First-principles data

Calculations on K$_{3}$LiSiS$_{4}$ (space group C2) with PBE yield a ΔE$_{f}$ of -1.20 eV atom⁻¹. With r²SCAN, we obtain for Ti$_{5}$Ni$_{4}$ (space group P6$_{3}$/mcm) a ΔE$_{f}$ of -0.26 eV atom⁻¹. With r²SCAN, we obtain for Bi$_{2}$Mn$_{5}$O$_{12}$ (space group R$\bar{3}$) a ΔE$_{f}$ of -1.80 eV atom⁻¹. With r2SCAN+U, we obtain for Ca3CoFe4O12 (space group I41/acd) a ΔE$_{f}$ of -2.01 eV atom⁻¹. Calculations on K$_{2}$B$_{6}$H$_{6}$ (space group Fm$\bar{3}$m) with r²SCAN yield a ΔE$_{f}$ of -0.35 eV atom⁻¹. Calculations on HfZrPd (space group P4/mbm) with PBE yield a ΔE$_{f}$ of -0.46 eV atom⁻¹. Calculations on Au$_{3}$TaS$_{4}$ (space group P$\bar{4}$3m) with r²SCAN yield a ΔE$_{f}$ of -0.39 eV atom⁻¹. Calculations on rhombohedral NaAsF$_{6}$ (space group R$\bar{3}$) with r2SCANh yield a ΔE$_{f}$ of -2.62 eV atom⁻¹. With r²SCAN, we obtain for ordered Sn$_{0.5}$Si$_{0.5}$P (space group R3m) a ΔE$_{f}$ of 0.03 eV atom⁻¹. With r2SCAN+rVV10, we obtain for CsLa$_{2}$CuS$_{4}$ (space group Cmcm) a ΔE$_{f}$ of -1.97 eV atom⁻¹. With r²SCAN, we obtain for Fe$_{4}$(OH)$_{3}$Cl$_{5}$ (space group P1) a ΔE$_{f}$ of -1.13 eV atom⁻¹. With HSEsol, we obtain for Cs$_{2}$NaTlF$_{6}$ (space group Fm$\bar{3}$m) a ΔE$_{f}$ of -2.56 eV atom⁻¹. As measured, ZnWO4 (P2/c) has a formation enthalpy of -293 kcal/mol (298 K). Calculations on sanmartinite (ZnWO$_{4}$) with r2SCANh yield a ΔE$_{f}$ of -2.13 eV atom⁻¹. With r2SCAN+rVV10, we obtain for LuYN2 (space group P4/mmm) a ΔE$_{f}$ of -2.08 eV atom⁻¹. Calculations on Ti$_{5}$Se$_{4}$S$_{2}$Cl$_{8}$ (space group P$\bar{1}$) with r2SCAN+rVV10 yield a ΔE$_{f}$ of -1.62 eV atom⁻¹. Calculations on Th3Ni2PdIn3 (space group P-62m) (no spin) with r²SCAN yield a ΔE$_{f}$ of -0.61 eV atom⁻¹.